Simulation summary

crystal & symmetry & system & theory & remark & defect formation enthalpy ΔHf [eV] \\
\hline
CaMg2Al2N4 & Cm & neutral Mg vacancy (3-fold site), 27-atom cell, from the pure elements & r2SCAN meta-GGA & - & 5.4 \\
hexagonal Sc2Ru12P7 (scandium ruthenium phosphide) & P-6 & V(Sc)^0 (15-fold site), pure-element reservoirs, 42-atom supercell & DFT (PBEsol) & - & 4.9 \\
orthorhombic SnGe3 (tin germanide) & Pmm2 & V(Ge)^0 (next to 2 Ge and 2 Sn), Sn-rich environment, 32 atoms per supercell & r2SCAN meta-GGA & - & 1.7 \\
orthorhombic Ga2BN3 & Imm2 & Ga(N)^0 (next to 1 B), pure-element reservoirs, 30-atom supercell & r2SCAN meta-GGA & - & 7.3 \\
rhombohedral V2NbTa2C5 (vanadium niobium tantalum carbide) & R3m & Vac(V)^0 (site 1 of 2), pure-element reservoirs, 40-atom supercell & r2SCAN+SOC & - & 4.7 \\
monoclinic GaAlAs2 (gallium aluminum arsenide) & Pm & Ga(i)^0, pure-element reservoirs, 48-atom supercell & r2SCAN meta-GGA & - & 3.4 \\
monoclinic YHf5N6 (yttrium hafnium nitride) & C2/m & V(Hf)^0 (site 1 of 3), pure-element reservoirs, 36-atom supercell & DFT (PBEsol) & doubtful & 2.6 \\
trigonal InGaSeTe & P3m1 & V(Se)^0 (site 2 of 3), pure-element reservoirs, 36-atom supercell & PET-MAD-S 1.6+D3(BJ) (machine-learned potential) & - & 3.5 \\
Ta6NbWC8 & Immm & neutral Ta vacancy (site 3 of 3), 32-atom cell, from the pure elements & TM & doubtful: it includes the strain energy of another functional's geometry & 4.4 \\
ScZrRh6 & P4/mmm & neutral Sc vacancy, 32-atom cell, from the pure elements & N12 & doubtful: it includes the strain energy of another functional's geometry & 4.9 \\
orthorhombic CoGeTe & Pbca & Te(Ge)^0, pure-element reservoirs, 24-atom supercell & AM05 & doubtful: it includes the strain energy of another functional's geometry & 0.9 \\
rhombohedral Ca2BiSbO6 & R3 & Bi(i)^0, pure-element reservoirs, 40-atom supercell & HSE06 hybrid DFT & doubtful: it includes the strain energy of another functional's geometry & 5.5 \\
TiCuAl6 & P4/mmm & neutral B interstitial, 32-atom cell, from the pure elements & DFT-LDA & doubtful: it includes the strain energy of another functional's geometry & 0.5 \\
trigonal Li2PdBr6 (lithium palladium bromide) & P-31m & V(Br)^0, pure-element reservoirs, 27-atom supercell & r2SCAN+rVV10 & - & 1.3 \\
rhombohedral Ca-In compound Ca4In3 & R-3 & V(Ca)^0 (next to 8 Ca and 6 In), In-rich environment, 28 atoms per supercell & r2SCAN+SOC & doubtful: it includes the strain energy of another functional's geometry & -0.5 \\
Pb6SnSe4Te3 & Cm & neutral Pb vacancy (site 1 of 6), 42-atom cell, from the pure elements & MACE-MPA-0 (machine-learned potential) & - & 1.3 \\
orthorhombic InGa2P3 (indium gallium phosphide) & Pmn2_1 & Ga(P)^0 (next to 4 Ga), pure-element reservoirs, 24-atom supercell & DFT (PBEsol) & doubtful & 2.3 \\
rhombohedral GeSi3C & R-3m & Si(C)^0, pure-element reservoirs, 40-atom supercell & PET-OMAD-S (machine-learned potential) & - & -1.8 \\
Ba2TiTaO6 & Fm-3m & neutral Ba vacancy, 40-atom cell, from the pure elements & DFT (PBEsol) & - & 3.4 \\
orthorhombic MgCdSTe & I2_12_12_1 & O(i)^0, pure-element reservoirs, 32-atom supercell & SCAN+rVV10 & doubtful: it includes the strain energy of another functional's geometry & -1.3 \\
rhombohedral Pb7Se6Te & R-3m & V(Se)^0 (site 2 of 3), pure-element reservoirs, 42-atom supercell & r2SCAN+rVV10 & doubtful: it includes the strain energy of another functional's geometry & 2.7 \\
tetragonal Ba2F2BrI & P4mm & V(F)^0, pure-element reservoirs, 24-atom supercell & SevenNet-l3i5 (machine-learned potential) & - & 5.0 \\
trigonal CaInGaF6 (calcium indium gallium fluoride) & P312 & Li(i)^0, pure-element reservoirs, 27-atom supercell & r2SCAN meta-GGA & - & -1.4 \\
tetragonal SrAuP (strontium gold phosphide) & I-4m2 & V(P)^0, pure-element reservoirs, 30-atom supercell & MACE-MPA-0 (machine-learned potential) & - & 1.0 \\